Calculated properties

hydroxylated α-cristobalite SiO2(101) (single silanols, 4.9 OH/nm²), band of the symmetric C-H stretch of CH2 bonded to C and Si (one mode per cell) at the reacting site after the step O-H* + Si(nPr)Cl3 → O-Si(nPr)Cl2* + HCl, simulation cell of 1.6 nm²
functional: rev-vdW-DF2
remark: the product may have lower forms
⟨d⟩ of the stretching bonds: 1.107 Å

Si(111) with adsorbed H covering the rest of the surface, band of the symmetric Si-H stretch of SiH3 bonded to Si (one mode per cell) at the reacting site after the step SiH4(g) → SiH3* + H* (at two neighbouring top atoms (bare Si and bare Si)), simulation cell of 1.2 nm²
functional: PBEsol
remark: the product may have lower forms
⟨d⟩ of the stretching bonds: 1.499 Å

(0001) surface of β-Si3N4 bearing 6.0 NH2 and 6.0 NH per square nanometer, band of the N-H stretch of NH bonded to two Si (the lower in wavenumber of 2 such; one mode per cell) at the reacting site after the step N-H* + Hf(OMe)4 → N-Hf(OMe)3* + MeOH, simulation cell of 1.5 nm²
functional: r²SCAN+rVV10
remark: the product may have lower forms
⟨d⟩ of the stretching bonds: 1.016 Å
longitudinal Cartesian force constant between the bonded atoms: 40.1 eV/Å²